First-principles data

compound & symmetry & case & method & remark & conduction-band effective mass [m_e] \\
\hline
Be3 S3 Se1 Sn1 & No. 25 & - & mBEEF & doubtful & 0.77 \\
tetragonal strontium tin oxide & - & biaxial ε$_{∥}$ = -3%, (001) plane & hybrid DFT (HSE06) & - & 0.31 \\